DFT results

We ran RPBE on rescaled r2SCAN geometries on S trapped at a vacancy of N in Ta2N in P-31m (the lowest of the inequivalent N sites, S next to 6 Ta, including the vacancy's formation, S taken from S2 gas, removed N referred to the pure element) (remark: not checked against measurements) and found that its solution energy (without zero-point energy) is 2.55 eV and its solution energy (with zero-point energy from r2SCAN) is 2.62 eV. We ran PBEsol on r2SCAN geometries on an interstitial Nb atom in amorphous hydrogenated silicon nitride, a-SiN:H, containing 20 at.% H (charge 0, mean over cells' lowest sites) (remark: not checked against measurements; the glass is a bond-switching model) and found that its solution energy (against bulk Nb) is 1.36 eV and its solution energy (against a free Nb atom) is -6.35 eV. We ran PBEsol on r2SCAN geometries on interstitial Sb in Ta4N5 in I4/m (remark: not checked against measurements; a lower, disordered structure isn't counted; a lower resting form isn't counted; it pushes an atom of Ta off its site) and found that its solution energy (against bulk Sb) is 6.61 eV. When Nb at the Al position (Nb_Al) in TiAlN2 in I41/amd, No. 141 (an ordered alloy) is calculated with PBEsol on r2SCAN geometries (remark: not checked against measurements), the solution energy (against bulk Nb and bulk Al) is -0.41 eV. We ran PBEsol on r2SCAN geometries on Ga at the W position (Ga_W) in tungsten mononitride in Pm-3m, No. 221 (rich limits set by the pure elements or spontaneous vacancies, ignoring other compounds) (remark: not checked against measurements) and found that its solution energy (W-rich, Ga from bulk Ga) is 2.73 eV and its solution energy (N-rich, Ga from bulk Ga) is 1.63 eV. When Bi on Sc's site in Al3Sc in Pm-3m (rich limits set by the pure elements or spontaneous vacancies, ignoring other compounds) is calculated with optB86b-vdW on r2SCAN geometries (remark: not checked against measurements), the solution energy (Al-rich, Bi from bulk Bi) is 2.76 eV and the solution energy (Sc-rich, Bi from bulk Bi) is 4.68 eV. When one Kr atom in Y2Si2O7 glass (at one cell's lowest site, centred 2.58 Å from the nearest atom of the undisturbed glass, closest contact Kr to O 2.79 Å) is calculated with r2SCAN on r2SCAN+rVV10 geometries (remark: not checked against measurements; a learned potential made the glass), the solution energy (from the free gas, negative if bound) is 0.95 eV. When K at the Ni position (K_Ni) in trinickel silicide in Pm-3m, No. 221 (rich limits set by the pure elements or spontaneous vacancies, ignoring other compounds) is calculated with RPBE on r2SCAN geometries (remark: not checked against measurements), the solution energy (Ni-rich, K from bulk K) is 6.60 eV and the solution energy (Si-rich, K from bulk K) is 6.03 eV.